DFT results

Compound & Theory & dω/dP of the highest-frequency phonon [cm-1/GPa] & Grüneisen constant of the highest-frequency vibration & Minimum mode Grüneisen parameter for frequencies at or above 50 cm-1 & Bulk modulus of elasticity [GPa] \\
\hline
D022 TaNi$_{3}$ & r2SCAN meta-GGA & 2.1 & 1.99 & 1.79 & 243 \\